Computed values

crystal & space group & theory & ρ [g/cm³] & signed distance to the hull of all other phases (positive above) [meV/atom] & energy of cohesion [eV atom⁻¹] \\
\hline
trigonal CaY$_{2}$CBr$_{4}$ & P$\bar{3}$m1 & r²SCAN & 4.18 & 46 & 4.70 \\